DFT results

At the r2SCAN and PBEsol+U level, MnTiVSe2S2 (space group Cm) shows an elastic constant (C11) of 109 GPa, an elastic constant (C12) of 39.1 GPa, an elastic constant (C13) of 32.6 GPa, an elastic constant (C22) of 130 GPa, an elastic constant (C23) of 34.5 GPa and an elastic constant (C33) of 118 GPa.